Computed values

Crystal & Space group & Functional & Result \\
\hline
La2SnO & P21/c & DFT-r2SCAN & incompressibility 54 GPa \\
LiBiSe2 & P-3m1 & r²SCAN+rVV10 & theoretical density 6.45 g/cm^3; E_hull (compound itself excluded from the hull) 27 meV atom⁻¹; cohesive energy of the solid 3.19 eV/atom \\